Sc3Se3S (space group I4132) by DFT (r2SCAN) => transparency bandwidth above the lowest plasmon energy 0.00 eV, hyperbolic window width ΔE 0.00 eV, metric chroma (C*) 9, L* value 62, a* (+ red, − green) -9, yellowness (b*) -1
La5Te7 (space group C2/m) by DFT (r2SCAN) => transparency bandwidth above the lowest plasmon energy 0.46 eV, hyperbolic window width ΔE 0.29 eV, metric chroma (C*) 9, L* value 61, a* (+ red, − green) -1, yellowness (b*) -9
full-Heusler AlFeCo2 by DFT (r2SCAN) => transparency bandwidth above the lowest plasmon energy 0.00 eV, hyperbolic window width ΔE 0.00 eV, metric chroma (C*) 13, L* value 86, a* (+ red, − green) -10, yellowness (b*) 9
orthorhombic CuS by r²SCAN+rVV10 => transparency bandwidth above the lowest plasmon energy 0.44 eV, hyperbolic window width ΔE 1.01 eV, metric chroma (C*) 15, L* value 51, a* (+ red, − green) -4, yellowness (b*) -14
rock salt TiN by DFT (r2SCAN) => transparency bandwidth above the lowest plasmon energy 0.00 eV, hyperbolic window width ΔE 0.00 eV, metric chroma (C*) 54, L* value 87, a* (+ red, − green) -3, yellowness (b*) 54
Ti3MgLa4O12 (space group P-1) by DFT (r2SCAN) => transparency bandwidth above the lowest plasmon energy 0.00 eV, hyperbolic window width ΔE 0.00 eV, metric chroma (C*) 4, L* value 43, a* (+ red, − green) 4, yellowness (b*) 0.0
Mn2TmO6 (space group P-31m) by DFT (r2SCAN) => transparency bandwidth above the lowest plasmon energy 0.00 eV, hyperbolic window width ΔE 0.00 eV, metric chroma (C*) 9, L* value 50, a* (+ red, − green) 0.00, yellowness (b*) -9
2H-TaSe2 (space group P63/mmc) by DFT (r2SCAN) => transparency bandwidth above the lowest plasmon energy 0.50 eV, hyperbolic window width ΔE 0.49 eV, metric chroma (C*) 7, L* value 59, a* (+ red, − green) -4, yellowness (b*) -5
Li2Sr3Nb4O13 (space group I4/mmm) by r²SCAN+rVV10 => transparency bandwidth above the lowest plasmon energy 2.33 eV, hyperbolic window width ΔE 0.38 eV, metric chroma (C*) 21, L* value 23, a* (+ red, − green) -2, yellowness (b*) -21
Bi2La2O7 (space group Fd-3m) by DFT (r2SCAN) => transparency bandwidth above the lowest plasmon energy 1.41 eV, hyperbolic window width ΔE 0.00 eV, metric chroma (C*) 13, L* value 52, a* (+ red, − green) -12, yellowness (b*) 5
GaAuK2 (space group R3m) by DFT (r2SCAN) => transparency bandwidth above the lowest plasmon energy 0.25 eV, hyperbolic window width ΔE 1.67 eV, metric chroma (C*) 4, L* value 77, a* (+ red, − green) 2, yellowness (b*) 3
Y3CSe2 (space group P-3m1) by DFT (r2SCAN) => transparency bandwidth above the lowest plasmon energy 0.19 eV, hyperbolic window width ΔE 0.00 eV, metric chroma (C*) 3, L* value 59, a* (+ red, − green) -3, yellowness (b*) 0.0
Li3F2 (space group R-3m) by r²SCAN+rVV10 => transparency bandwidth above the lowest plasmon energy 7.64 eV, hyperbolic window width ΔE 3.20 eV, metric chroma (C*) 1, L* value 84, a* (+ red, − green) 0.00, yellowness (b*) 1
Sc2LaS4 (space group Cmcm) by DFT (r2SCAN) => transparency bandwidth above the lowest plasmon energy 0.00 eV, hyperbolic window width ΔE 0.23 eV, metric chroma (C*) 11, L* value 48, a* (+ red, − green) -3, yellowness (b*) -11
Heusler AlVNi2 by DFT (r2SCAN) => transparency bandwidth above the lowest plasmon energy 0.00 eV, hyperbolic window width ΔE 0.00 eV, metric chroma (C*) 7, L* value 79, a* (+ red, − green) -5, yellowness (b*) -6
Pr4AsSe3 (space group I4/mmm) by r²SCAN+rVV10 => transparency bandwidth above the lowest plasmon energy 0.05 eV, hyperbolic window width ΔE 0.00 eV, metric chroma (C*) 31, L* value 41, a* (+ red, − green) 29, yellowness (b*) -12